Simulation summary

LDA run on ordered ZnS0.5Se0.25Te0.25 (P3m1, trigonal) (remark: without LO-TO splitting) finished: highest Γ-point phonon frequency = 341 cm^-1